| Crystal | Symmetry | System | Functional | Remark | Result |
|---|---|---|---|---|---|
| In2Ge2O7 | Fd-3m | - | GAM | doubtful: it includes the strain energy of another functional's geometry | ΔE$_{f}$ -1.42 eV per atom |
| MgWCo$_{4}$Ga$_{2}$ | P4/mmm | - | PBEsol+DMFT | - | largest screened d-shell local moment in the paramagnetic phase 0.416 μB; maximum equal-time d-shell moment 1.428 μB; m*/m$_{band}$ 1.761 |
| CCl$_{3}$F$_{3}$Si | C2/m | +0.8% strain applied along the [100] axis | r2SCAN0 | - | calculated E$_{gap}$ 8.99 eV |
| Co$_{3}$PtCu$_{2}$ | Amm2 | - | MACE-MPA-0 (machine-learned potential) | - | ΔE$_{f}$ 0.04 eV per atom |
| CuW$_{8}$ | I4/mmm | - | MACE-MPA-0 (machine-learned potential) | - | Voigt–Reuss–Hill shear modulus 90.53 GPa; Young's modulus (Voigt–Reuss–Hill average) 245.6 GPa; elastic constant C$_{11}$ 352.9 GPa; elastic constant C$_{12}$ 250.7 GPa; elastic constant C$_{13}$ 231.7 GPa; elastic constant C$_{33}$ 446.4 GPa |
| Mn$_{3}$Fe$_{2}$Pt | P3m1 | - | r²SCAN | not the ground state | V/N 14.2 Å³/atom |
| CCl4 | I-42m | - | DFT-LDA | - | hole effective mass m$_{h}$* harmonically averaged over directions 1.488 mₑ |
| Sc6TeSe4 | C2/m | - | HISS | - | V/N 21.7 Å³/atom |
| Ca$_{2}$ZnSO$_{6}$ | R$\bar{3}$ | - | GGA-PBEsol | - | hole effective mass m$_{h}$* harmonically averaged over directions 1.891 mₑ |
| C$_{6}$H$_{12}$Te$_{2}$ | P$\bar{1}$ | at the lattice parameters of C$_{6}$H$_{12}$Se$_{2}$ | r²SCAN | doubtful | hole effective mass m$_{h}$* harmonically averaged over directions 2.960 mₑ |
| SeOCl$_{2}$ | P2$_{1}$/m | at p = 2 GPa | HSE06+BSE | - | binding energy of the lowest zero-momentum exciton 1.209 eV; lowest bright exciton energy 2.905 eV; strong-absorption edge at α = 10 × 10⁴ cm⁻¹ 2.829 eV; optical reflectivity at a wavelength of 589 nm 15.06 %; n at 589 nm 2.268 |
| ordered Hg$_{0.4}$Mg$_{0.6}$S$_{0.2}$Se$_{0.8}$ | R3m | +0.8% strain applied along the [0001] axis | PET-MAD-S 1.6 (machine-learned potential) | - | V/N 27.1 Å³/atom |